Task: estimate the RPBE//r2SCAN+rVV10 result for the reaction N(surface) + 3 HF(g) → 3 F(surface) + NH3(g) on initially clean (100) surface of NbN after 7.7 N per nm² have each been replaced by 3 F (0.78 nm² cell) (remark: not checked against measurements; a rebuilt layer, which a real surface needn't reach; r2SCAN+rVV10's magnetism here may be an artefact; the slab may be too thin).
Answer: ΔE_r averaged over coverage from 0 to this value -2.53 eV and average ΔE of reaction over the coverage range from 5.2 per nm² to the present coverage -2.61 eV

Task: estimate the DD-r2SCAN result for the (O_C–V_C) defect complex in 4H-silicon carbide (P6₃mc) (on the hexagonal site of C and the quasi-cubic site of C, net spin 1 μB at charge +3 and 0 μB at charge +2) (remark: one charge is never the lowest (negative U); the pair isn't bound at some charges).
Answer: ΔQ (+3/+2) 1.37 amu^½ Å and maximum atomic displacement between charge states +3 and +2 0.15 Å

Q: What does r2SCAN+rVV10 give for a C atom (bonded to 2 H, N and C; C-N 1.40 Å, C-C 1.52 Å; one of 3 alike) of intact adsorbed Hf(NEt2)4 on Ru(0001) with one hcp-bound O atom per four top-layer Ru atoms (2×2 periodicity) (coverage 0.57 per nm²)?
A: The smallest bonded C–H distance is 1.10 Å, the longest C–H bond length is 1.20 Å and the height above the topmost non-hydrogen atom of the adsorbate-free surface is 1.7 Å.

Q: What does HSE06 give for the Pt_Si–H complex near the Si(001)/SiO₂ interface (3.6 Å into the Si from interface 1) (remark: one site in one model; this method missed its lab check)?
A: The isotropic hyperfine coupling constant A_iso of the 195Pt nucleus with the most spin density, charge state -2 is -184.3 MHz.

Q: What does LAK on r2SCAN geometries give for an O atom (bonded to 1 In and 2 Ga; 2.43 Å from the defect) at interstitial H (charge -1; as a hydroxyl; nearest metals Ga at 2.4 Å, Ga at 2.7 Å, Ga at 2.7 Å, In at 2.7 Å and In at 2.8 Å) in amorphous multicomponent oxide with In, Ga and Zn cations in a mole ratio of 1:3:2 (remark: such values missed their lab check; a learned potential made the glass; metals trap two of the electrons, and in HSE06 such forms are almost never as stable as charge +1)?
A: The ¹⁷O C_Q is 4.24 MHz.

Q: What does r2SCAN give for an O atom (bonded to 3 Ga at 1.80 to 2.25 Å) in amorphous Ga-Zn oxide (Ga:Zn = 5:1) (defect-free, quenched sample 6) (remark: such values missed their lab check; a learned potential made the glass)?
A: The ¹⁷O C_Q is 4.95 MHz and the quadrupolar asymmetry parameter η_Q is 0.46.

Q: What does HSE06 give for the (Y_La–Y_La) defect complex in hexagonal lanthanum oxide (P3̄m1) (charge -1, spin 1/2, about C1 symmetry, nucleus: La with 7 O at 2.36 to 2.89 Å, 3.73 Å from the atom with the most spin) (remark: the defect's images may have set the spin's place; the isotropic part lacks core polarization)?
A: The ¹³⁹La Fermi contact hyperfine coupling is -15.5 MHz and the anisotropic HF constant b of ¹³⁹La (defined by A∥ = a + 2b) is 3.14 MHz.

Task: estimate the B2GP-PLYP-D3(BJ)//ωB97X-D3(BJ) result for the gas-phase dissociative ionization e⁻ + B(iPr)3 → B(iPr)2 + iPr⁺ + 2 e⁻ (remark: not checked against measurements).
Answer: thermochemical onset at 0 K 11.35 eV

Q: What does r2SCAN on HSE06 geometries give for the (B_Mg–V_O) defect complex in B1 magnesium oxide (charge 0, spin 1/2, about Cs symmetry, nucleus: O with 1 B at 1.50 Å and 5 Mg at 2.09 to 2.40 Å, 1.5 Å from the atom with the most spin, mean of 2 alike)?
A: The e²qQ/h for ¹⁷O is -4.01 MHz and the Voronoi spin population of the atom is 0.024 electrons.

Q: What does r2SCAN give for the 14 O atoms (those within 4 Å of the defect) at an O vacancy holding one H (charge +1; as H on metal; the missing O was bonded to 4 In; nearest metals In at 2.0 Å, In at 2.5 Å, In at 2.6 Å, In at 3.4 Å and In at 4.2 Å) in amorphous multicomponent oxide with In, Ga and Zn cations in a mole ratio of 10:1:1 (remark: not checked against measurements; a learned potential made the glass; without the cell's charged background, about 0.2 eV higher per unit of positive charge)?
A: The mean O 1s binding energy shift in the initial-state approximation, relative to the same atoms without the defect is -0.05 eV.

Task: estimate the rev-vdW-DF2//r2SCAN+rVV10 result for the reaction HBr(g) → Br(surface) + 1/2 H2(g) on Br/Mo(100) with 1.3 Br atoms nm⁻² adsorbed on the originally clean surface (0.79 nm² cell) (remark: r2SCAN+rVV10 missed its lab check; a rebuilt layer, which a real surface needn't reach; r2SCAN+rVV10's magnetism here may be an artefact).
Answer: ΔE_r averaged over coverage from 0 to this value -2.53 eV

Q: What does RPBE on r2SCAN geometries give for the recoil ejection of H from the surface of β-Si3N4(0001) with 6.0 NH2 and 6.0 NH per nm², then modified (added HF: 1.3 per nm²) (kick along the outward normal to the H atom and not to its ligands, which has 1 H-F bond to the surface or its ligands and lies 1.54 Å below the highest atom, 1.50 nm² cell at 0 K) (remark: not checked against measurements)?
A: The unrelaxed binding energy of H (cost of removal as a neutral atom, all atoms fixed) is 4.99 eV.

Q: What does r2SCAN on HSE06 geometries give for the (Y_Ge–Y_Ge) defect complex in α-quartz germanium dioxide (P3₁21) (charge -1, spin 1/2, about C1 symmetry, nucleus: Ge with 5 O at 1.78 to 1.93 Å, 1.81 Å from the atom with the most spin) (remark: this charge is never the stable one)?
A: The ⁷³Ge NQCC (eQV_zz/h) is 33.0 MHz and the Voronoi spin population of the atom is -0.016 electrons.

Q: What does rev-vdW-DF2//r2SCAN+rVV10 give for O₃ adsorbed on GaAs(100)-(2×2), ending in As dimers with one H each (coverage 0.78 per nm², reacted: split into O2 (on As and Ga) and O (on As and Ga), 1 O-O bond opened) (remark: not checked against measurements; other products may be lower)?
A: The reaction energy for chemisorption from the gas, with reaction at the surface (negative = exothermic) is -4.17 eV.

Task: estimate the HSE06 result for a Br_F center in rutile magnesium fluoride (P4₂/mnm) (remark: the host's gap may be too narrow).
Answer: charge-state transition level (+2/+1) referenced to the VBM 1.96 eV, charge-state transition level (+2/+1) under the CBM 7.51 eV, charge-state transition level (+1/0) referenced to the VBM 2.31 eV and charge-state transition level (+1/0) under the CBM 7.15 eV

Q: What does r2SCAN with half a core hole give for an O atom (neighbours Zn at 1.91 Å (which has 4 O), Zn at 1.93 Å (4 O), In at 2.15 Å (5 O); 3.14 Å from the defect) at an O vacancy (charge +2; the missing O was bonded to 1 In and 3 Zn; nearest metals Zn at 2.5 Å, In at 2.8 Å, Zn at 2.9 Å, Zn at 3.0 Å and Zn at 3.1 Å) in amorphous indium zinc oxide with an atomic In:Zn ratio of 1:2 (1 eV broadening, energy scale calibrated to ZnO's measured peak) (remark: not checked against measurements; a learned potential made the glass)?
A: The O K-edge XAS peak cross-section (1st of 5 peaks) is 0.92 Mb, the O K-edge absorption cross section at the 2nd of 5 peaks is 0.87 Mb, the maximum cross-section of the 3rd of 5 peaks in the O K-edge absorption spectrum is 0.65 Mb, the O K-edge XAS peak cross-section (peak 4 of 5) is 0.61 Mb and the O K-edge XAS peak cross-section (peak 5 of 5) is 0.64 Mb.

Q: What does RPBE on r2SCAN geometries give for a W_Pd center in palladium silicide (P6̄2m) (the lowest of the inequivalent sites) (remark: not checked against measurements)?
A: The solution energy of W relative to bulk W and bulk Pd is 2.29 eV.

Task: estimate the optB88-vdW//rev-vdW-DF2 result for TiCl₄* + SiH₃* → TiCl₃* + SiH₃Cl* on Si/Ti-terminated C54-phase TiSi₂(131), indexed in the a < b < c setting (remark: this method puts whole depositions too far uphill).
Answer: ΔE_r (each adsorbed species calculated separately) 0.00 eV

Task: estimate the ωB97M-V/SMD//B3LYP-D4 result for the intermediate in the aqueous oxidation of the Si-H bond of SiH(SiH3)(OH)-H (a cluster model of silicon) by H2O2 (3 further explicit waters, etchant at 1 mol/L, multistep oxidation; at this point: adduct).
Answer: Si–H(leaving group) Wiberg bond index 0.88, IAO net charge q(Si) of the central atom 0.90 e and IAO-derived partial atomic charge on the H being displaced -0.20 e

Task: estimate the HSE06 on r2SCAN+rVV10 geometries result for the P21/c monoclinic phase of HfO₂ with Ho dopants at 18.8% of cation sites and charge-neutralizing O vacancies at 4.69% of sites (stress-free, one quasi-random Hf26Ho6O61 cell) (remark: not checked against measurements; the polar phase is strongly distorted).
Answer: relative energy with respect to the ferroelectric Pca2_1 phase -26.5 meV per formula unit

Q: What does HSE06 give for the (C_Si–V_O) defect complex in alpha-quartz silica (net spin 0 μB at charge -2 and 1 μB at charge -3, in a metastable form at charge -2) (remark: it has rearranged away from the named sites; an unsure charge correction; one vibration describes it poorly; from an extrapolated curve; such values missed their lab check)?
A: The Huang–Rhys factor for lattice relaxation after the charge-state change -2 → -3, evaluated in charge state -3 is 190.

Task: estimate the RPBE//rev-vdW-DF2 result for TaCl adsorbed on the Al-terminated Al₃Ta(110) surface pre-covered by 2.9 I nm⁻² (1.4 nm² cell) (remark: the same calculation in rev-vdW-DF2 missed its lab check on clean surfaces; an adsorbed state may be short-lived).
Answer: formation energy (reference species: Ta(s), HCl(g), H₂(g)) -0.37 eV and change in E_ads with respect to the pristine surface (positive = less strongly bound) -0.15 eV

Task: estimate the harmonic transition-state theory on optB88-vdW//rev-vdW-DF2 result for SiH₃N(CH₃)₂(ads) → N(CH₃)₂(ads) + SiH₃(ads) on NbSi₂(101̄2) (Si termination, Cl precoverage 9.1 nm⁻²) (1.53 nm² cell) (remark: the same calculation in rev-vdW-DF2 missed its lab check on clean surfaces' barriers; the surface itself rearranges; an adsorbed state may be short-lived; the layer has a lower arrangement that the search missed; the layer rearranges into a higher form than its reference, and a lower one may exist; the search may have missed a lower arrangement of the layer; may include a further rebuilding of the surface; may be too fast, as any rise to the separated fragments isn't counted).
Answer: lg(k_fwd/s⁻¹) at 200 °C -5.5, lg(k_fwd/s⁻¹) at 300 °C -2.9 and lg(k_fwd/s⁻¹) at 400 °C -1.0

Task: estimate the optB88-vdW//rev-vdW-DF2 result for Ti(CH₃)Cl₃* + H* → Ti(CH₃)Cl₂* + HCl* on Al-terminated Al₃Ti(110) with a H precoverage of 17.1 per nm² (1.4 nm² cell) (remark: the same calculation in rev-vdW-DF2 missed its lab check on clean surfaces' barriers; the barrier may be too high, as the path starts above the reactants' lowest state; the surface itself rearranges; the layer rearranges into a higher form than its reference, and a lower one may exist; the search may have missed a lower arrangement of the layer; a lower path, on which other bonds change too, may exist; it binds differently on the clean surface).
Answer: change in transition-state energy from the clean surface, with both energies relative to the gas 1.63 eV

Task: estimate the harmonic transition-state theory on r2SCAN+rVV10//rev-vdW-DF2 result for the reaction ZrBr4* + H* → ZrBr3* + HBr* on Al-terminated D023-ZrAl3(110) (remark: the same calculation in rev-vdW-DF2 missed its lab check on barriers; the path's real top is probably higher; only an estimate, as no saddle converged).
Answer: log10(k_f/s⁻¹) at 200 °C, per site at unit coverages -11.5, log10(k_f/s⁻¹) at 300 °C, per site at unit coverages -6.9, log10(k_f/s⁻¹) at 400 °C, per site at unit coverages -3.6 and log10 of the site-normalized backward rate constant in s⁻¹ at unit coverages, 300 °C 13.0

Q: What does r2SCAN on r2SCAN+rVV10 geometries give for the reaction Zn-O + H2O → Zn-OH + H-O of one molecule with one Zn-O bond in vitreous ZnSnO₃ (at one 2.01 Å bond picked for a low transition state, with the attacked Zn bonded to 4 O, and the leaving O to 2 Sn and 1 Zn at angles of 98° and 132° to the bond) (remark: barely checked against measurements; a learned potential made the glass; other bonds change too; probably about 0.2 eV too low, to judge by coupled cluster on molecules; the search is unsure in glasses with a metal)?
A: The E_TS − E(lowest state of the molecule beside the bond) is 0.47 eV.

Q: What does RPBE on r2SCAN+rVV10 geometries give for the RhAl(110)/wz-ZnO(0001)/RhAl(110) stack in short circuit (8 cation planes thick, CsCl-type RhAl strained to fit the film, abrupt single-domain model) (remark: the same calculation in HSE06 missed its lab check; the electrode is strained by up to 6.0%; carriers spilled into the film in r2SCAN+rVV10, so barriers and fields reflect a pinned band edge, not the interface)?
A: The electron injection barrier at the electrode from which the polarization points away is -1.01 eV, the n-type SBH (polarization into the interface) is 0.08 eV, the p-type Schottky barrier with polarisation pointing away from the interface is 1.92 eV and the p-type SBH (polarization into the interface) is 0.83 eV.

Q: What does transition-state theory on r2SCAN+rVV10 give for the reaction O-AlMe2* + H2O → O-AlMe(OH)* + CH4 (co-reactant's ligand exchange; following O-H* + AlMe3 → O-AlMe2* + CH4; the grafted Al is bonded to two O and one OH of the surface) on hydroxylated monoclinic HfO2(001), with 7.6 bridging OH per nm² (1.06 nm² cell) (remark: this method missed its lab check on barriers; the barrier may be largely the molecule's release from another site)?
A: The log10 of the barrier-crossing rate in s⁻¹ per vacant site from the gas phase at 200 °C and 1 Torr is 1.8, the log10 of the barrier-crossing rate in s⁻¹ per vacant site from the gas phase at 300 °C and 1 Torr is 1.8, the log10 of the barrier-crossing rate in s⁻¹ per vacant site from the gas phase at 400 °C and 1 Torr is 1.8, the log10 of the first-order rate constant in s⁻¹ for barrier crossing from the adsorbed state at 100 °C is -0.8, the log10 of the first-order rate constant in s⁻¹ for barrier crossing from the adsorbed state at 200 °C is 2.1 and the log10 of the first-order rate constant in s⁻¹ for barrier crossing from the adsorbed state at 300 °C is 4.0.

Q: What does r2SCAN ΔSCF give for the (P_Si–Ti_Hf) defect complex in zircon-type hafnium silicate (charge +1, atom: P with 4 O at 1.53 to 1.55 Å, part of the defect) (remark: such values missed their lab check, which had only other elements)?
A: The ΔE_B(P 2p) relative to P_Si (q = +1) is -0.21 eV, the initial-state component of the P 2p XPS chemical shift, referenced to phosphorus substituting for silicon in the +1 charge state is -0.17 eV and the final-state contribution to the P 2p core-level shift relative to P on the Si site in charge state +1 is -0.04 eV.

Task: estimate the r2SCAN+rVV10 result for the reaction N-AlMeCl* + H → N-AlMe* + HCl (ligand's removal by a hydrogen atom; following N-H* + AlMe2Cl → N-AlMeCl* + CH4; the grafted Al is bonded to one N and one NH2 of the surface) on AlN(101̄0) with every surface Al capped by one NH₂ and every surface N by one H (0.93 nm² cell).
Answer: shift in the cell's dipole toward the vacuum after the step and purge of any gaseous product, referenced to the pre-step surface 0.03 e Å

Q: What does r2SCAN+rVV10 give for the reaction GaEt3 → GaEt2* + Et* (dissociative adsorption) on bare TiN(100) (1.16 nm² cell) (remark: a structure isn't fully relaxed)?
A: The TS bond length of the Ga–C bond that is cleaved is 3.02 Å and the lower-bound estimate of the transition structure's imaginary frequency is 76 cm-1.

Q: What does r2SCAN give for an O atom (bonded to 3 Ga; 2.83 Å from the defect) at an O vacancy with one H 3.0 Å away (charge -1; as H on metal; the missing O was bonded to 3 Ga; the metals nearest to the vacant site are Ga at 1.5 Å, Ga at 1.8 Å, Ga at 2.3 Å, Ga at 3.2 Å and Ga at 3.5 Å) in amorphous-phase Ga₂O₃ (remark: such values missed their lab check; a learned potential made the glass; metals trap two of the electrons)?
A: The ¹⁷O C_Q is 6.04 MHz and the quadrupolar asymmetry parameter η_Q is 0.38.